DFT results

Ga5AlN5P [R3], neutral N vacancy (site 1 of 3), 24-atom cell / PBEsol (remark: doubtful) / cell spin magnetic moment: 0.054 μB / largest single-site spin moment (m_max): 0.006 μB
Pb₂MgBr₆ [P-31m, trigonal] / PBEsol / elastic constant C33: 42.12 GPa / elastic constant C44: 18.82 GPa / maximum zone-centre phonon frequency ω_max of the modelled cell: 202.2 cm⁻¹ / ν (Hill average): 0.344 / polycrystalline longitudinal sound velocity: 2.972 km/s / transverse sound velocity vt of the polycrystalline aggregate: 1.448 km/s
β-silver telluride(0 0 1) slab [P2₁/c, monoclinic], 15.2 Å film / HSE06 / IP: 4.5 eV
MoWSSe₃ [Pmn2₁, orthorhombic], atomically thin sheet, 1 layer / r2SCAN+D3(BJ) / average electron effective mass: 0.43 m₀